First-principles data

K4OCl2 (I4/mmm) | SevenNet-l3i5 (machine-learned potential) | VRH shear modulus G 9.01 GPa | VRH Young's modulus 22.93 GPa | single-crystal elastic constant C11 32.75 GPa | single-crystal elastic constant C12 6.35 GPa | single-crystal elastic constant C13 9.30 GPa | single-crystal elastic constant C33 36.27 GPa